{"compound": "InGa2P3", "space_group": "Cmc21", "system": "(110) surface, 11.7 Å film", "method": "DFT (PBE)", "surface energy γ [J/m²]": 0.6}
{"compound": "VMnO4", "space_group": "#65", "system": "(100) slab, 6.3 Å thick film", "method": "PET-OMat-S (machine-learned potential)", "surface energy γ [J/m²]": 0.6}
{"compound": "LuAu2In", "space_group": "Fm-3m", "system": "(110) surface, 7.4 Å film", "method": "DFT (r2SCAN)", "remark": "doubtful: it includes the strain energy of another functional's geometry", "surface energy γ [J/m²]": 1.0}
{"compound": "face-centered cubic Rh", "system": "(111) slab, 6.6 Å thick film", "method": "PET-MAD-S 1.6 (machine-learned potential)", "surface energy γ [J/m²]": 2.3}
{"compound": "tetragonal WO3", "space_group": "#130", "system": "(100) slab, 13.4 Å thick film", "method": "DFT (PBE)", "surface energy γ [J/m²]": 0.8}
{"compound": "Si2CGe", "space_group": "#156", "system": "(11-20) slab, 8.5 Å thick film", "method": "DFT (r2SCAN)", "surface energy γ [J/m²]": 0.4}
{"compound": "cubic Ag2O", "system": "(111) slab, 5.4 Å thick film", "method": "DFT-LDA", "surface energy γ [J/m²]": 0.8}
{"compound": "zinc-blende GaAs", "space_group": "F-43m", "system": "(110) surface, 12.2 Å film", "observed": "surface energy 0.86 J/m² (zinc-blende, (110) face)", "method": "RPBE", "surface energy γ [J/m²]": 0.5}
{"compound": "Cd3HgSeTe3", "space_group": "R3m", "system": "(11-20) surface, 11.3 Å film", "method": "DFT (PBE)", "remark": "doubtful: it includes the strain energy of another functional's geometry", "surface energy γ [J/m²]": 0.2}
{"compound": "C40 NbSi2", "system": "(0001) slab, 6.6 Å thick film", "method": "DFT (PBEsol)", "surface energy γ [J/m²]": 2.5}
{"compound": "TiNbO4", "space_group": "Cmmm", "system": "(010) surface, 10.2 Å film", "method": "WC", "remark": "doubtful: it includes the strain energy of another functional's geometry", "surface energy γ [J/m²]": 0.7}
{"compound": "LiCdO2", "space_group": "R-3m", "system": "(11-20) surface, 8.0 Å film", "method": "DFT (PBEsol)", "surface energy γ [J/m²]": 1.0}
{"compound": "epsilon-Fe", "system": "(0001) slab, 7.6 Å thick film", "observed": "Fe (phase not stated): mean surface energy 2 J/m² (at elevated temperature)", "method": "PET-OMAD-S (machine-learned potential)", "surface energy γ [J/m²]": 2.8}
{"compound": "CrTi2Si6", "space_group": "#21", "system": "(001) slab, 19.3 Å thick film", "method": "PET-OMat-S (machine-learned potential)", "surface energy γ [J/m²]": 1.6}
{"compound": "C54 TiSi2", "space_group": "#70", "system": "(100) slab, 3.6 Å thick film", "method": "DFT (PBE)", "remark": "doubtful: it includes the strain energy of another functional's geometry", "surface energy γ [J/m²]": 2.0}
{"compound": "CuLiCl2", "space_group": "#156", "system": "(11-20) slab, 7.8 Å thick film", "method": "PBEsol+D3(BJ)", "remark": "doubtful: it includes the strain energy of another functional's geometry", "surface energy γ [J/m²]": 0.4}
{"compound": "zinc-blende GaN", "space_group": "F-43m", "system": "(110) surface, 9.7 Å film", "method": "Stillinger-Weber (force field)", "surface energy γ [J/m²]": 2.4}
{"compound": "AlGa4P4As", "space_group": "#160", "system": "(11-20) slab, 3.9 Å thick film", "method": "DFT (PBEsol)", "surface energy γ [J/m²]": 0.7}
{"compound": "TeSe", "space_group": "#123", "system": "(110) slab, 11.6 Å thick film", "method": "MS2", "remark": "doubtful: it includes the strain energy of another functional's geometry", "surface energy γ [J/m²]": 0.1}
{"compound": "Al2MnCu", "space_group": "P4/mmm", "system": "(110) surface, 8.0 Å film", "method": "PET-OMat-S (machine-learned potential)", "surface energy γ [J/m²]": 1.5}
{"compound": "antifluorite Li2Se", "space_group": "Fm-3m", "system": "(110) surface, 17.0 Å film", "method": "MACE-MPA-0 (machine-learned potential)", "surface energy γ [J/m²]": 0.4}
{"compound": "CaF2-type CoSi2", "system": "(111) slab, 6.2 Å thick film", "method": "SevenNet-0 (machine-learned potential)", "surface energy γ [J/m²]": 0.9}
{"compound": "HfTiGe2Si2", "space_group": "C2", "system": "(100) surface, 6.5 Å film", "method": "DFT (PBE)", "remark": "doubtful: it includes the strain energy of another functional's geometry", "surface energy γ [J/m²]": 1.6}
{"compound": "MnNbN", "space_group": "#109", "system": "(110) slab, 6.0 Å thick film", "method": "PET-OMat-S (machine-learned potential)", "surface energy γ [J/m²]": 1.7}